Q: What does DFT (r2SCAN) give for IrNTe (space group P2_1/c, #14)?
A: The Debye temperature from elastic constants is 395.7 K.

Task: estimate the DFT (PBEsol) result for PdPb (space group Cmcm).
Answer: single-crystal elastic constant C13 79.65 GPa, single-crystal elastic constant C33 163.6 GPa, single-crystal elastic constant C44 44.20 GPa, VRH Poisson's ratio 0.381, longitudinal sound speed in the polycrystalline material 3.316 km/s and isotropic aggregate VS 1.456 km/s

Q: What does hybrid DFT (HSE06) give for Mo2InGaO8 (space group Imm2, #44)?
A: The magnetization M is 0.2 μ_B/atom.

Q: What does DFT (r2SCAN) give for LaZnAlGaSn (space group P4mm)?
A: The electronic density of states near the Fermi level (within about 0.4 eV) is 0.443 states/eV per atom.

Task: estimate the rVV10 result for alpha-Bi2SeO5.
Answer: calculated Eg 2.7 eV

Task: estimate the PET-OMat-S (machine-learned potential) result for In5AlNAs5 (space group Cm, #8).
Answer: lowest zone-centre optic mode frequency (negative when imaginary) 34.67 cm-1

Q: What does optB86b-vdW+U give for C4H12CuN2O4 (space group P2_1/c, #14) (at 0.5 GPa) (remark: doubtful)?
A: The harmonic average of the effective mass of holes over crystal directions is 4.526 mₑ.

Q: What does DFT (r2SCAN) give for Cd3Mg4SSe6 (space group Cm)?
A: The average distance from the Mg site to its 4 nearest neighbors is 2.559 angstrom.

Task: estimate the DFT (r2SCAN) result for CoAu2CuSn2 (space group C2/m, #12).
Answer: electronic density of states near the Fermi level (within about 0.4 eV) 0.554 states/eV per atom and largest on-site spin moment 1.447 μB

Q: What does DFT (r2SCAN) give for NbW3Mo (space group Fmm2, #42) (+3% uniaxial strain along [010], other dimensions held)?
A: The electronic density of states near the Fermi level (within about 0.2 eV) is 0.425 states/eV per atom and the uniaxial stress σ (positive in tension) is 11.84 GPa.

Task: estimate the DFT (PBEsol) result for Fe5CoPd2Ni2 (space group P4/mmm) (+2% biaxial strain in the (001) plane, other dimensions held).
Answer: calculated Eg 0.0 eV

Task: estimate the rev-vdW-DF2 result for VPdTe4 (space group Cm, #8).
Answer: cell volume per atom 25 Å³/atom

Task: estimate the B3LYP result for BeZnHgSe3 (space group Cm, #8).
Answer: calculated Eg (direct) 2.112 eV

Task: estimate the PBEsol+D3(BJ) result for RbMg4Bi3 (space group P4/mmm, #123).
Answer: harmonic average of the effective mass of holes over crystal directions 0.455 mₑ

Task: estimate the PET-OMat-S (machine-learned potential) result for TiNbMoCo (space group Imm2, #44).
Answer: cell volume per atom 15 Å³/atom

Task: estimate the HSE06+D3(BJ) result for C4H8N10S8 (space group P-1, #2).
Answer: calculated Eg (direct) 2.026 eV, VRH shear modulus G 7.41 GPa, Young's modulus E in the Hill approximation 19.37 GPa and VRH Poisson's ratio 0.307

Task: estimate the PET-OMat-S (machine-learned potential) result for Ti2Mn2Ir2GaAl (space group P-4m2, #115) (remark: without LO-TO splitting).
Answer: highest optical phonon frequency at Γ 338 cm-1

Q: What does PET-OMat-S (machine-learned potential) give for Ti3GaVSe8 (space group R3m, #160)?
A: The single-crystal elastic constant C44 is 26.94 GPa, the VRH Poisson's ratio is 0.248, the longitudinal sound speed in the polycrystalline material is 4.125 km/s, the isotropic aggregate VS is 2.388 km/s and the Debye temperature from elastic constants is 280.7 K.

Task: estimate the SevenNet-0 (machine-learned potential) result for IrAlO4 (space group I4_1md, #109) (at 7.5 GPa).
Answer: cell volume per atom 10 Å³/atom

Task: estimate the MACE-MPA-0 (machine-learned potential) result for Y2Sc2O (space group P4/mmm, #123).
Answer: formation energy per atom -1.2 eV per atom

Q: What does DFT (PBEsol) give for La4CoAg2 (space group C2/m)?
A: The shortest Co–neighbor distance in the first coordination shell is 2.551 angstrom and the maximum distance from Co to its first-shell neighbors is 2.551 angstrom.

Q: What does hybrid DFT (HSE06) give for UNi5Al2 (space group I4/mmm, #139)?
A: The magnetization M is 0.3 μ_B/atom.

Task: estimate the vdW-DF-cx result for Mo3Si4C7 (space group R3m, #160) (at 7.5 GPa).
Answer: electronic density of states near the Fermi level (within about 0.4 eV) 0.354 states/eV per atom

Task: estimate the SG4 result for CsCl-type RhIn (space group Pm-3m) (+3% biaxial strain in the (001) plane).
Answer: electronic density of states near the Fermi level (within about 0.2 eV) 0.532 states/eV per atom, mean Fermi velocity ⟨vF⟩ 4.187 10⁵ m/s, strain-induced change in total energy 11.44 meV/atom and mean in-plane stress (negative in compression) 5.303 GPa